First-principles data

compound, symmetry, system, functional, remark, result
Pt₅SiSb, #123, at the r2SCAN equilibrium geometry, hybrid DFT (HSE06), -, "a-axis ρ₀λ figure of merit in the constant-mean-free-path approximation 21.1 ×10⁻¹⁶ Ω m²; ρ₀λ product along c (constant mean free path approximation) 11.8 ×10⁻¹⁶ Ω m²; ρ×λ figure of merit (constant mean free path, from the isotropic average of the conductivity tensor) 16.7 ×10⁻¹⁶ Ω m²"
Rh-Ga compound Rh₂Ga₉, #14, "DFT-r2SCAN optimised structure, b0 < a0 < c0", DFT (r2SCAN), -, "ρ×λ figure of merit (constant mean free path, from the isotropic average of the conductivity tensor) 26.7 ×10⁻¹⁶ Ω m²"
calcium platinum silicide (CaPtSi), #198, at the r2SCAN equilibrium geometry, r2SCAN+SOC, -, ρλ at constant λ 38.8 ×10⁻¹⁶ Ω m²
Lu6MoSb2, P-62m, r2SCAN structure, DFT (r2SCAN), "without dispersion, so weakly bound layers or chains may lie too far apart", "a-axis ρ₀λ figure of merit in the constant-mean-free-path approximation 85.8 ×10⁻¹⁶ Ω m²; ρ₀λ product along c (constant mean free path approximation) 198 ×10⁻¹⁶ Ω m²; ρ×λ figure of merit (constant mean free path, from the isotropic average of the conductivity tensor) 106 ×10⁻¹⁶ Ω m²"
LuCuSb2, P4/nmm, r2SCAN structure, DFT (r2SCAN), -, "a-axis ρ₀λ figure of merit in the constant-mean-free-path approximation 14.2 ×10⁻¹⁶ Ω m²; ρ₀λ product along c (constant mean free path approximation) 40.9 ×10⁻¹⁶ Ω m²; ρ×λ figure of merit (constant mean free path, from the isotropic average of the conductivity tensor) 18.2 ×10⁻¹⁶ Ω m²"
Ca-Mg-Pb compound CaMgPb, #62, "DFT-r2SCAN optimised structure, b0 < a0 < c0", DFT-PBEsol, "its Fermi surface is small, so slight doping could change this greatly", "a-axis ρ₀λ figure of merit in the constant-mean-free-path approximation 214 ×10⁻¹⁶ Ω m²; b-axis ρ₀λ figure of merit in the constant-mean-free-path approximation 152 ×10⁻¹⁶ Ω m²; ρ₀λ product along c (constant mean free path approximation) 124 ×10⁻¹⁶ Ω m²; ρ×λ figure of merit (constant mean free path, from the isotropic average of the conductivity tensor) 155 ×10⁻¹⁶ Ω m²"
post-perovskite NaIrO₃, -, "r2SCAN cell and atomic positions, with b > c > a", LAK, -, "a-axis ρ₀λ figure of merit in the constant-mean-free-path approximation 8.40 ×10⁻¹⁶ Ω m²; b-axis ρ₀λ figure of merit in the constant-mean-free-path approximation 927 ×10⁻¹⁶ Ω m²; ρ₀λ product along c (constant mean free path approximation) 14.8 ×10⁻¹⁶ Ω m²; ρ×λ figure of merit (constant mean free path, from the isotropic average of the conductivity tensor) 16.0 ×10⁻¹⁶ Ω m²"
Y2Ru3Ge5, Ibam, "r2SCAN structure, axes c < a < b", DFT-PBEsol, -, "a-axis ρ₀λ figure of merit in the constant-mean-free-path approximation 79.9 ×10⁻¹⁶ Ω m²; b-axis ρ₀λ figure of merit in the constant-mean-free-path approximation 192 ×10⁻¹⁶ Ω m²; ρ₀λ product along c (constant mean free path approximation) 53.6 ×10⁻¹⁶ Ω m²; ρ×λ figure of merit (constant mean free path, from the isotropic average of the conductivity tensor) 82.5 ×10⁻¹⁶ Ω m²"